First-principles data

When Ruddlesden-Popper Ba2SnO4 ((001) biaxial strain, ε = -3.6%) is calculated with vdW-DF-C09 (remark: without LO-TO splitting), the ω_max(Γ) is 764 cm⁻¹.